First-principles data

atomic N adsorbed on Ru(0001) precovered with 2.5 acac per nm², 1.59 nm² cell, acac: acetylacetonate by rev-vdW-DF2 -> shortest N–Ru bond length between adsorbate and surface 1.88 angstrom